Computed values

formula	space group	system	theory	result
Ca2AuZn2	Immm	-	GGA-PBEsol	average DOS within approximately ±0.2 eV of the Fermi level 0.599 states/eV per atom; Voigt–Reuss–Hill shear modulus 24.23 GPa; Hill Young's modulus E_H 63.22 GPa; Drude plasma energy ħω_p averaged over directions 4.973 eV; direction-averaged ρλ 12.74 10⁻¹⁶ Ω m²; isotropic Poisson ratio (VRH) 0.305
Pt₃Si	Pm3̄m, no. 221	-	r²SCAN	average DOS within approximately ±0.2 eV of the Fermi level 0.348 states/eV per atom; average electron speed at the Fermi level 3.425 10⁵ m/s
AlMnNiPt	F4̄3m, no. 216	-	GGA-PBEsol	average DOS within approximately ±0.2 eV of the Fermi level 0.598 states/eV per atom; average electron speed at the Fermi level 4.926 10⁵ m/s; spin polarization near the Fermi level -29.78 %; maximum atom-resolved spin moment 3.539 μ_B
Al₂GaZr	I4/mmm, no. 139	-	rVV10	average DOS within approximately ±0.2 eV of the Fermi level 0.317 states/eV per atom; average electron speed at the Fermi level 6.621 10⁵ m/s
Cr₃Hf₂Mn	R3̄m, no. 166	-	HSE	average DOS within approximately ±0.2 eV of the Fermi level 0.396 states/eV per atom
Ag₄CaP₂	Cmmm, no. 65	under an applied pressure of 2.5 GPa	r²SCAN	average DOS within approximately ±0.2 eV of the Fermi level 0.236 states/eV per atom
Ga₃ZnZr₂	R3̄m, no. 166	-	WC	average DOS within approximately ±0.2 eV of the Fermi level 0.517 states/eV per atom
AlCo₂Cr	Fm3̄m, no. 225	(001) biaxial strain, ε = +2%	GGA-PBEsol	average DOS within approximately ±0.2 eV of the Fermi level 1.001 states/eV per atom; average electron speed at the Fermi level 1.252 10⁵ m/s; spin polarization near the Fermi level 99.18 %; maximum atom-resolved spin moment 1.504 μ_B; energy difference ΔE with respect to the unstrained lattice 6.456 meV atom⁻¹; average in-plane stress (σ_xx + σ_yy)/2 (tensile > 0) 4.453 GPa
Sc2GeTe	P63/mmc	-	GGA-PBEsol	average DOS within approximately ±0.2 eV of the Fermi level 0.231 states/eV per atom; Voigt–Reuss–Hill shear modulus 43.60 GPa; Hill Young's modulus E_H 109.7 GPa; C11 116.1 GPa; C12 49.38 GPa; C13 55.78 GPa
AgFeNi	I4mm, no. 107	cell parameters taken from FeRhNi	GGA-PBEsol	average DOS within approximately ±0.2 eV of the Fermi level 0.878 states/eV per atom; average electron speed at the Fermi level 3.214 10⁵ m/s; spin polarization near the Fermi level -64.69 %; maximum atom-resolved spin moment 2.577 μ_B
YWO4	Cmmm	-3% biaxial strain in the (001) plane	HSE	average DOS within approximately ±0.2 eV of the Fermi level 0.359 states/eV per atom; energy difference ΔE with respect to the unstrained lattice 18.75 meV atom⁻¹; average in-plane stress (σ_xx + σ_yy)/2 (tensile > 0) -8.509 GPa
AgCu₄In	F4̄3m, no. 216	-	DFT-LDA	average DOS within approximately ±0.2 eV of the Fermi level 0.373 states/eV per atom